Calculated properties

crystal	space group	theory	ωp [eV]	root-mean-square Fermi velocity [×10⁵ m/s]	bulk resistivity × electron mean free path [×10⁻¹⁶ Ω m²]	ωp,min [eV]	maximum plasma frequency [eV]	ρ × λ (best axis) [×10⁻¹⁶ Ω m²]
As2 La1 Zn1	P4/nmm, No. 129	r²SCAN	3.77	6.44	24.4	1.99	4.40	18.5